Simulation summary

hexagonal Hf3Ni2CuGa3 (space group P-62m); r2SCAN; net magnetic moment μ 0.00 μB/atom
trigonal InCrSe3 (space group P-3m1); r2SCAN+rVV10 (remark: the magnetic order is undecided); net magnetic moment μ 0.60 μB/atom
RbCrCl3 (space group P63/mmc); PBE; net magnetic moment μ 0.00 μB/atom
orthorhombic NaGdSiS4 (space group Pnma); r2SCAN (remark: the magnetic order is undecided); net magnetic moment μ 1.00 μB/atom
Gd3Sn2Si (space group Cmcm); r2SCAN; net magnetic moment μ 0.00 μB/atom
trigonal Ca2CoO2Br2 (space group P3m1); r2SCAN+U+rVV10; net magnetic moment μ 0.00 μB/atom
wurtzite-derived Mg2SbN3 (space group Cmc21); r2SCAN; net magnetic moment μ 0.00 μB/atom
tetragonal CsV2OSe2 (space group P4/mmm); r2SCAN+rVV10; net magnetic moment μ 0.00 μB/atom
Li4Ni2CoAlO8 (space group P-1); r2SCAN; net magnetic moment μ 0.00 μB/atom
trigonal RaMg2Bi2 (space group P-3m1); r2SCAN+rVV10; net magnetic moment μ 0.00 μB/atom
monoclinic LaBiNi2O6 (space group Pc); r2SCAN+U; net magnetic moment μ 0.00 μB/atom
tetragonal NaHgO (space group P4/nmm); HSE06; net magnetic moment μ 0.00 μB/atom
BaIr2B2 (space group I4/mmm); r2SCAN; net magnetic moment μ 0.00 μB/atom
rhombohedral CaTiN2 (space group R-3m); r2SCAN; net magnetic moment μ 0.00 μB/atom
TlWSe2Cl (space group Pca21); r2SCAN+rVV10; net magnetic moment μ 0.00 μB/atom
tetragonal CaGa2Al2 (space group I4/mmm); PBE; net magnetic moment μ 0.00 μB/atom
triclinic NiSnSbAs (space group P-1); r2SCAN; net magnetic moment μ 0.00 μB/atom
rhombohedral NaMn(CN)3 (space group R-3); r2SCAN (remark: the magnetic order is undecided); net magnetic moment μ 0.00 μB/atom
hexagonal Ra2GdWO6 (space group P-6m2); r2SCAN+U (remark: the magnetic order is undecided); net magnetic moment μ 0.27 μB/atom
rhombohedral Tb2Ir3Cu (space group R-3m); r2SCAN (remark: 4f moments left out); net magnetic moment μ 0.00 μB/atom
tetragonal CrSnOsO6 (space group P42nm); r2SCAN+U; net magnetic moment μ 0.00 μB/atom
tetragonal CaMg2NiO4 (space group P4/mmm); PBE; net magnetic moment μ 0.00 μB/atom
monoclinic Cs2Tl2IrO4 (space group C2/m); r2SCAN+rVV10; net magnetic moment μ 0.00 μB/atom
tetragonal Mo3GeSi5 (space group I4mm); r2SCAN; net magnetic moment μ 0.00 μB/atom
VAs2 (space group C2/m); r2SCAN; net magnetic moment μ 0.00 μB/atom
hexagonal GdAuSn (space group P63mc); r2SCAN; net magnetic moment μ 0.00 μB/atom
monoclinic KMnO2 (space group C2/m); r2SCAN; net magnetic moment μ 1.00 μB/atom
triclinic Li2Co5F12 (space group P-1); PBE; net magnetic moment μ 0.47 μB/atom
ThMnSi3 (space group I4mm); PBE; net magnetic moment μ 0.00 μB/atom
monoclinic Cu2Nb3S6 (space group Cm); r2SCAN; net magnetic moment μ 0.00 μB/atom
monoclinic (C4H8S2)(Br2) (space group C2/m); r2SCAN+D4; net magnetic moment μ 0.00 μB/atom
LiMnNiSn (space group F-43m); PBE; net magnetic moment μ 1.01 μB/atom